A tin-for-titanium substitution in cubic TiAl3 (1 out of 8) was studied in rev-vdW-DF2, where its electronic DOS in a window of about ±0.4 eV centered on the Fermi energy equals 0.563 states/eV per atom.
A neutral Cu interstitial in BaGeOsO6 in P312 (27-atom cell) was studied in DFT (PBEsol), where its electronic DOS in a window of about ±0.4 eV centered on the Fermi energy equals 0.353 states/eV per atom, its spin polarization near the Fermi level equals -6.04 % and its total spin moment per cell equals 1.021 Bohr magnetons.
YSc2InN in No. 10 was studied in DFT (PBEsol), where its electronic DOS in a window of about ±0.4 eV centered on the Fermi energy equals 0.464 states/eV per atom.
Within hybrid DFT (HSE06), ZrSe2 in No. 12 is found to have an electronic DOS in a window of about ±0.4 eV centered on the Fermi energy of 0.189 states/eV per atom.